Formula; Symmetry; System; Functional; Formation enthalpy [eV]
Ag₇Cu₂; C2/m; neutral silver vacancy (site 4 of 4), 27-atom simulation cell, Cu-rich chemical potentials; PET-OMAD-S (machine-learned potential); 1.1